Crystal; Space group; System; Functional; Result
HfZr3Bi4; Pmmn; neutral Hf-on-Zr antisite (next to 6 Bi, 2 Hf and 2 Zr), 32-atom cell, from the pure elements; PBEsol; formation energy E_f 0.42 eV
BaHSI; P63mc; -; RS-DDH; "calculated largest gap near E_F 5.949 eV; calculated electronic gap between occupied and empty levels 5.949 eV"